Relaxed structures from a DFT study of the etch step (*N)SiF3 + HF(g) + HF(g) → *NH + HF(g) + SiF4(g) (HF breaking the last Si-N back bond, with a second HF as the proton's relay; once the site has reacted with 2 HF; the site also has a dative bond to *NH2) on β-Si3N4(10-10) with 4.5 NH2 and 4.5 NH per nm²

They can include metastable forms, forms that only their symmetry keeps from distorting, and reference structures, such as a clean host or a free molecule. Many lattices were held, and may come from another functional. Learned potentials proposed many of the starting structures, and made any amorphous part.

A slab (5 F, 32 H, 53 N and 36 Si atoms), relaxed in r2SCAN+rVV10 with the first 48 atoms held:
126
Lattice="11.5584 0 0 -1.5723 11.451 0 0 0 25" pbc="T T F"
H 10.957 0.417 6
H 8.768 2.325 6
H 6.58 4.234 6
H 4.391 6.142 6
H 2.203 8.051 6
H 0.014 9.96 6
H 4.838 0.961 7.159
H 2.649 2.869 7.159
H 0.461 4.778 7.159
H 9.831 6.686 7.159
H 7.642 8.595 7.159
H 5.454 10.504 7.159
Si 10.872 0.317 7.477
Si 8.683 2.225 7.477
Si 6.495 4.134 7.477
Si 4.306 6.042 7.477
Si 2.118 7.951 7.477
Si -0.071 9.859 7.477
N 5.232 0.477 7.955
N 9.247 0.663 7.975
N 3.044 2.386 7.955
N 7.058 2.571 7.975
N 0.855 4.294 7.955
N 4.87 4.48 7.975
N 10.225 6.203 7.955
N 2.681 6.388 7.975
N 8.037 8.111 7.955
N 0.493 8.297 7.975
N 5.848 10.02 7.955
N 9.863 10.205 7.975
N 0.355 1.511 8.179
N 9.725 3.42 8.179
N 7.536 5.328 8.179
N 5.348 7.237 8.179
N 3.159 9.145 8.179
N 0.971 11.054 8.179
Si 1.998 1.187 8.629
Si -0.191 3.095 8.629
Si 9.18 5.003 8.629
Si 6.991 6.912 8.629
Si 4.803 8.82 8.629
Si 2.614 10.729 8.629
Si 6.138 1.516 8.997
Si 3.95 3.425 8.997
Si 1.761 5.333 8.997
Si -0.427 7.242 8.997
Si 8.943 9.15 8.997
Si 6.754 11.059 8.997
N 7.26 0.606 9.94
N 5.071 2.516 9.93
N 2.874 4.412 9.935
N 0.689 6.324 9.943
N 10.052 8.232 9.935
N 7.863 10.146 9.94
N 2.117 1.237 10.379
N -0.059 3.19 10.356
N 9.299 5.089 10.362
N 7.106 6.993 10.366
N 4.923 8.895 10.357
N 2.711 10.798 10.381
Si 1.071 2.286 11.307
Si 10.436 4.186 11.314
Si 8.232 6.083 11.319
Si 6.036 7.98 11.331
Si 3.898 9.921 11.315
Si 3.293 0.401 11.364
Si 5.235 2.69 11.643
Si 7.401 0.775 11.66
Si 3.026 4.567 11.653
Si 0.827 6.459 11.672
Si 10.182 8.346 11.655
Si 7.98 10.287 11.655
N 6.869 2.36 12.106
N 4.666 4.255 12.105
N 2.477 6.149 12.106
H 0.914 8.753 12.092
N 9.645 9.954 12.07
N 9.031 0.418 12.16
N 0.227 8.002 12.168
N 4.223 1.491 12.294
N 1.991 3.35 12.282
N -0.219 5.258 12.298
N 9.136 7.164 12.311
N 6.961 9.072 12.29
N 4.794 11.027 12.267
N 0.14 1.269 12.372
N 9.551 3.164 12.402
N 7.364 5.066 12.423
N 5.178 6.952 12.438
N 3.159 8.89 12.471
N 0.816 11.033 12.647
Si -0.894 11.143 12.714
Si 10.083 1.593 12.869
Si 7.923 3.49 12.875
Si 5.726 5.377 12.879
Si 3.53 7.28 12.879
H 4.593 1.065 13.136
H 9.514 6.705 13.132
H 2.306 2.956 13.158
H 0.004 4.891 13.218
H 7.208 8.708 13.201
H 4.965 10.716 13.213
H 2.892 9.4 13.306
Si 1.106 10.942 14.378
F 2.749 11.058 14.382
N -0.815 10.856 14.491
N 10.145 1.338 14.587
N 7.856 3.168 14.567
N 5.616 5.065 14.573
N 3.295 7.028 14.57
H -1.142 9.934 14.765
H 4.68 5.219 14.937
H 2.324 6.975 14.856
H 0.181 0.098 14.983
H 9.219 1.333 15.005
H 10.655 2.1 15.033
H 6.949 3.401 14.964
H 8.576 3.625 15.116
F 0.272 3.982 15.132
H 6.263 5.6 15.143
F 1.166 9.52 15.139
H 1.196 3.799 15.219
H 3.781 7.648 15.207
F 2.583 0.861 15.308
H 2.794 2.396 15.375
F 2.733 3.347 15.377

A slab (3 F, 30 H, 53 N and 36 Si atoms), relaxed in r2SCAN+rVV10 with the first 48 atoms held:
122
Lattice="11.5584 0 0 -1.5723 11.451 0 0 0 22.5" pbc="T T F"
H 10.957 0.417 6
H 8.768 2.325 6
H 6.58 4.234 6
H 4.391 6.142 6
H 2.203 8.051 6
H 0.014 9.96 6
H 4.838 0.961 7.159
H 2.649 2.869 7.159
H 0.461 4.778 7.159
H 9.831 6.686 7.159
H 7.642 8.595 7.159
H 5.454 10.504 7.159
Si 10.872 0.317 7.477
Si 8.683 2.225 7.477
Si 6.495 4.134 7.477
Si 4.306 6.042 7.477
Si 2.118 7.951 7.477
Si -0.071 9.859 7.477
N 5.232 0.477 7.955
N 9.247 0.663 7.975
N 3.044 2.386 7.955
N 7.058 2.571 7.975
N 0.855 4.294 7.955
N 4.87 4.48 7.975
N 10.225 6.203 7.955
N 2.681 6.388 7.975
N 8.037 8.111 7.955
N 0.493 8.297 7.975
N 5.848 10.02 7.955
N 9.863 10.205 7.975
N 0.355 1.511 8.179
N 9.725 3.42 8.179
N 7.536 5.328 8.179
N 5.348 7.237 8.179
N 3.159 9.145 8.179
N 0.971 11.054 8.179
Si 1.998 1.187 8.629
Si -0.191 3.095 8.629
Si 9.18 5.003 8.629
Si 6.991 6.912 8.629
Si 4.803 8.82 8.629
Si 2.614 10.729 8.629
Si 6.138 1.516 8.997
Si 3.95 3.425 8.997
Si 1.761 5.333 8.997
Si -0.427 7.242 8.997
Si 8.943 9.15 8.997
Si 6.754 11.059 8.997
N 7.259 0.604 9.939
N 5.073 2.518 9.929
N 2.872 4.41 9.941
N 0.692 6.327 9.941
N 10.052 8.232 9.934
N 7.863 10.144 9.939
N 2.115 1.238 10.378
N -0.057 3.188 10.36
N 9.304 5.091 10.364
N 7.109 6.996 10.365
N 4.924 8.899 10.355
N 2.708 10.798 10.377
Si 1.071 2.281 11.313
Si 10.436 4.185 11.314
Si 8.235 6.087 11.32
Si 6.039 7.985 11.328
Si 3.897 9.924 11.311
Si 3.29 0.396 11.364
Si 5.236 2.689 11.642
Si 7.4 0.772 11.658
Si 3.023 4.56 11.661
Si 0.83 6.465 11.668
Si 10.183 8.351 11.654
Si 7.984 10.288 11.654
N 9.031 0.421 12.15
N 6.871 2.36 12.104
N 4.666 4.253 12.114
N 2.473 6.143 12.115
H 0.912 8.758 12.087
N 9.648 9.957 12.065
N 0.228 8.004 12.163
N 4.218 1.496 12.278
N 1.979 3.35 12.308
N -0.213 5.256 12.307
N 9.149 7.159 12.31
N 6.97 9.07 12.284
N 4.794 11.027 12.259
N 0.141 1.265 12.38
N 9.555 3.166 12.408
N 7.366 5.066 12.419
N 5.175 6.953 12.426
N 3.151 8.889 12.458
N 0.82 11.028 12.643
Si -0.888 11.139 12.725
Si 10.083 1.587 12.863
Si 7.921 3.49 12.869
Si 5.729 5.384 12.876
Si 3.531 7.285 12.87
H 0.159 4.794 13.129
H 9.547 6.688 13.114
H 4.495 1.146 13.187
H 2.328 2.911 13.154
H 7.161 8.747 13.223
H 4.856 10.797 13.241
H 2.857 9.397 13.284
F 2.779 11.061 14.349
Si 1.128 10.979 14.385
N -0.809 10.83 14.492
N 10.118 1.32 14.58
N 7.837 3.168 14.563
N 5.626 5.103 14.578
N 3.31 7.048 14.569
H -1.117 9.897 14.746
H 6.913 3.361 14.942
H 4.712 5.355 14.947
H 2.338 7.018 14.857
H 0.203 0.048 15.023
H 9.192 1.399 14.994
H 10.705 2.002 15.055
H 8.517 3.669 15.126
H 6.325 5.599 15.12
F 2.586 0.906 15.219
H 3.793 7.697 15.181
F 1.202 9.553 15.152

A slab (31 H, 53 N and 35 Si atoms), relaxed in r2SCAN+rVV10 with the first 48 atoms held:
119
Lattice="11.5584 0 0 -1.5723 11.451 0 0 0 22.5" pbc="T T F"
H 10.957 0.417 6
H 8.768 2.325 6
H 6.58 4.234 6
H 4.391 6.142 6
H 2.203 8.051 6
H 0.014 9.96 6
H 4.838 0.961 7.159
H 2.649 2.869 7.159
H 0.461 4.778 7.159
H 9.831 6.686 7.159
H 7.642 8.595 7.159
H 5.454 10.504 7.159
Si 10.872 0.317 7.477
Si 8.683 2.225 7.477
Si 6.495 4.134 7.477
Si 4.306 6.042 7.477
Si 2.118 7.951 7.477
Si -0.071 9.859 7.477
N 5.232 0.477 7.955
N 9.247 0.663 7.975
N 3.044 2.386 7.955
N 7.058 2.571 7.975
N 0.855 4.294 7.955
N 4.87 4.48 7.975
N 10.225 6.203 7.955
N 2.681 6.388 7.975
N 8.037 8.111 7.955
N 0.493 8.297 7.975
N 5.848 10.02 7.955
N 9.863 10.205 7.975
N 0.355 1.511 8.179
N 9.725 3.42 8.179
N 7.536 5.328 8.179
N 5.348 7.237 8.179
N 3.159 9.145 8.179
N 0.971 11.054 8.179
Si 1.998 1.187 8.629
Si -0.191 3.095 8.629
Si 9.18 5.003 8.629
Si 6.991 6.912 8.629
Si 4.803 8.82 8.629
Si 2.614 10.729 8.629
Si 6.138 1.516 8.997
Si 3.95 3.425 8.997
Si 1.761 5.333 8.997
Si -0.427 7.242 8.997
Si 8.943 9.15 8.997
Si 6.754 11.059 8.997
N 7.258 0.608 9.94
N 5.064 2.511 9.938
N 2.874 4.414 9.941
N 0.688 6.321 9.941
N 10.05 8.233 9.943
N 7.865 10.142 9.943
N 2.124 1.275 10.355
N -0.07 3.165 10.364
N 9.298 5.08 10.363
N 7.102 6.986 10.367
N 4.92 8.891 10.363
N 2.756 10.815 10.363
Si 3.271 0.389 11.297
Si 1.045 2.242 11.325
Si 10.415 4.152 11.314
Si 8.22 6.062 11.316
Si 6.03 7.969 11.329
Si 3.91 9.934 11.315
Si 7.402 0.764 11.664
Si 5.214 2.658 11.656
Si 3.003 4.541 11.661
Si 0.799 6.433 11.67
Si 10.152 8.341 11.673
Si 7.981 10.28 11.668
H 0.864 8.715 11.935
N 9.026 0.41 12.143
N 6.844 2.337 12.117
N 4.636 4.219 12.137
N 2.45 6.128 12.12
N 9.608 9.919 12.147
N 0.205 7.971 12.166
N 4.196 1.442 12.282
N 1.957 3.334 12.3
N -0.24 5.229 12.313
N 9.116 7.135 12.324
N 6.938 9.061 12.312
N 4.801 11.006 12.319
N 0.154 1.204 12.396
N 9.531 3.128 12.389
N 7.34 5.035 12.397
N 5.153 6.926 12.412
N 0.755 10.904 12.38
N 3.154 8.898 12.484
Si -0.874 11.075 12.844
Si 10.096 1.571 12.9
Si 7.911 3.466 12.868
Si 5.712 5.356 12.865
Si 3.513 7.265 12.86
H 1.255 10.274 12.992
H 5.291 10.474 13.033
H 0.129 4.758 13.131
H 9.551 6.631 13.09
H 7.355 8.582 13.103
H 4.488 1.053 13.168
H 2.275 2.921 13.169
H 2.981 9.394 13.352
N -0.943 10.771 14.543
N 10.127 1.481 14.609
N 7.851 3.185 14.564
N 5.629 5.096 14.576
N 3.291 7.032 14.561
H 4.718 5.349 14.95
H 2.345 6.863 14.874
H -1.309 9.887 14.862
H 10.719 0.738 14.967
H 6.966 3.445 14.987
H 9.229 1.512 15.073
H 8.622 3.564 15.1
H 6.333 5.607 15.098
H 3.779 7.626 15.218
H -0.219 11.114 15.157
